Q: What does rev-vdW-DF2//r²SCAN+rVV10 give for MoO2Cl2 adsorbed on a full inhibitor layer of bis(dimethylamino)dimethylsilane (bound by SiMe2(NMe2)2 → SiC6H17N2* + ½ H2; 2.0 per nm²) on bare Mo(110) (1.54 nm² cell) (remark: not checked against measurements; the adsorbed precursor is ionized, so this holds only at about one per cell)?
A: The molecular adsorption energy (negative if bound) is -1.16 eV.

Q: What does rev-vdW-DF2//r²SCAN+rVV10 give for Mo(CO)6 adsorbed on a full inhibitor layer of acetylacetone (enol) (bound by Hacac + OH* → C5H7O2* + H2O; 3.6 per nm²), less one molecule per cell, on a-Al₂O₃ (7.2 OH/nm²) (1.11 nm² supercell) (remark: not checked against measurements; one patch of a glass that a learned potential made; the slab has a lower form)?
A: The molecular adsorption energy (negative if bound) is -0.38 eV.

Task: estimate the ωB97M-V//r²SCAN+rVV10 result for HfCl4 adsorbed on a full inhibitor layer of (dimethylamino)trimethylsilane (bound by SiMe3(NMe2) + H* → SiC3H9* + C2H7N; 2.5 per nm²), less one molecule per cell, on a-HfO₂ (6.7 OH/nm²) (1.19 nm² supercell) (remark: not checked against measurements; includes a rearrangement of the surface; one patch of a glass that a learned potential made).
Answer: molecular adsorption energy (negative if bound) -2.61 eV

Q: What does ωB97M-V//r²SCAN+rVV10 give for SiH2I2 adsorbed on methylated amorphous SiO2 (a model of SiOCH), with 2.8 Si-CH3 and 1.4 OH per nm² (1.45 nm² cell) (remark: not checked against measurements; one patch of a glass that a learned potential made; the slab may have a lower form)?
A: The molecular adsorption energy (negative if bound) is -0.65 eV.